When chromium manganese arsenide (Cr5MnAs2) [P-4m2] is calculated with PBE, the density is 8.08 g/cm3, the energy relative to competing phases is 76 meV/atom, the cohesive energy of the solid is 3.84 eV per atom and the density of states at the Fermi level is 0.99 per eV per atom.
When potassium platinum fluoride (K2PtF6) [P-3m1] is calculated with HSE06, the net spin moment is 0.00 μB per atom.
We ran PBE on thallium niobium sulfide (Tl3NbS4) [I-43m] and found that its mean atomic volume is 29.9 Å³ per atom.
When yttrium gallium germanide (Y3GaGe) [Cmmm] is calculated with r2SCAN, the net spin moment is 0.00 μB per atom.
When BeC2O4 [I4/mcm] is calculated with r2SCAN+rVV10, the density is 2.07 g/cm3, the energy relative to competing phases is 170 meV/atom and the cohesive energy of the solid is 6.01 eV per atom.
When NiHfBC [Pm] is calculated with r2SCAN, the net spin moment is 0.00 μB per atom.
When strontium iron hydride (Sr2FeH6) [Fm-3m] is calculated with r2SCAN, the density is 3.88 g/cm3, the energy relative to competing phases is -140 meV/atom and the cohesive energy of the solid is 3.05 eV per atom.
We ran r2SCAN on CsPtO2 [C2/m] and found that its bulk modulus K is 31 GPa.
We ran r2SCAN+rVV10 on Sb4O10SH2 [Pca21] and found that its density is 4.73 g/cm3, its energy relative to competing phases is 6 meV/atom and its cohesive energy of the solid is 4.20 eV per atom. Experiment gives Sb4O10SH2 (Pca21) a density of 4.69 g/cm³ (klebelsbergite, calculated from X-ray cell).
When lanthanum magnesium antimonide (La2MgSb4) [Pccm] is calculated with r2SCAN, the density is 6.04 g/cm3, the energy relative to competing phases is 46 meV/atom, the cohesive energy of the solid is 3.79 eV per atom and the density of states at the Fermi level is 0.27 per eV per atom.
When manganese niobium iodide (MnNbI6) [P-31m] is calculated with r2SCAN+U+rVV10 (remark: the magnetic order is undecided), the largest atomic magnetic moment is 4.54 μB, the magnetisation μ0M is 0.16 T and the energy of the lowest non-ferromagnetic order relative to the ferromagnetic state is 0.4 meV per magnetic atom.
We ran r2SCAN on LiPtF6 [R-3] and found that its net spin moment is 0.12 μB per atom.
We ran r2SCAN on Rb2OsO4 [P-62m] and found that its largest atomic magnetic moment is 0.62 μB, its magnetisation μ0M is 0.00 T and its energy of the lowest non-ferromagnetic order relative to the ferromagnetic state is -189 meV per magnetic atom.
When CaBeC2O6 [C2221] is calculated with HSE06, the calculated minimum vertical gap between the valence and conduction bands is 7.33 eV.
When lead iridium sulfide (PbIr2S4) [Fd-3m] (without spin polarization) is calculated with r2SCAN, the E_f is -0.42 eV per atom.
We ran r2SCAN on intermetallic PdPtAu [Pmma] and found that its net spin moment is 0.13 μB per atom.